First-principles data

compound, space group, system, functional, remark, substitution energy [eV]
4Hb-tantalum(IV) selenide, #194, "Y_Ta defect (site 2 of 2), 1 of 12 replaced", BEEF-vdW, doubtful: it includes the strain energy of another functional's geometry, -0.89
red lead (Pb3O4), -, "Te_Pb defect (3-fold site), 1 of 12 replaced", DFT (r2SCAN), -, 0.82
Ta5Ga2C3, #166, "Si_Ga defect, 1 of 8 replaced", r2SCAN+SOC, -, 0.33
Mn2Ni5Ge, #55, "Zn_Ni defect (site 3 of 3), 1 of 20 replaced", MACE-MPA-0 (machine-learned potential), -, 0.12
Ga3Al2As3Sb2, #8, "Te_As defect (next to 1 Al and 3 Ga), 1 of 9 replaced", DFT (LDA), doubtful: it includes the strain energy of another functional's geometry, 0.90
inverse trirutile WV2O6, -, "Sc_W defect, 1 of 4 replaced", r2SCAN+rVV10, -, -3.60
TiSnS2Se2, #8, "As_S defect (site 3 of 3), 1 of 12 replaced", DFT (LDA), doubtful: it includes the strain energy of another functional's geometry, 1.76
Hf4BN2, #63, "P_N defect, 1 of 12 replaced", DFT (LDA), doubtful: it includes the strain energy of another functional's geometry, 3.38
InSbSe3, -, "Hg_In defect in a sheet, 1 of 4 replaced", DFT (LDA), doubtful: it includes the strain energy of another functional's geometry, 1.16
Co6BGe2, P-62m, "Ga substituting for Ge, 1 in 6", MS0, doubtful: it includes the strain energy of another functional's geometry, -0.40
A15 V3Au, #223, "As_V defect, 1 of 24 replaced", PET-OMAD-S (machine-learned potential), -, 0.16
Ga3AlPAs3, #25, "Hg_Al defect, 1 of 4 replaced", r2SCAN+SOC, doubtful, 2.06
Ni2CuAl3, P4/mmm, "Au substituting for Cu, 1 in 4", PET-OMat-S (machine-learned potential), -, -0.02
Cd6S5Se, #115, "Zn_Cd defect (site 1 of 3), 1 of 12 replaced", DFT (LDA), doubtful: it includes the strain energy of another functional's geometry, -0.36
ordered SnS1.2Se0.8, #8, "Al_Sn defect (next to 6 S), 1 of 10 replaced", optB86b-vdW, doubtful: it includes the strain energy of another functional's geometry, -0.67
AgInGa5, P4/mmm, "Pd substituting for Ag, 1 in 8", r2SCAN+SOC, doubtful: it includes the strain energy of another functional's geometry, -1.29